First-principles data

Compound; Symmetry; experiment; Functional; Bulk modulus [GPa]
Co4Ni8CuZn3; Pm-3m, #221; -; r2SCAN; 190
LuCoC; P4/nmm, #129; -; r2SCAN; 129
Ta4Mn7Si; P-3m1, #164; -; r2SCAN; 189
ZnSiO3; I-4m2, #119; ZnSiO3 (clinopyroxene P21/c): bulk modulus = 68 GPa (high-pressure phase); r2SCAN; 81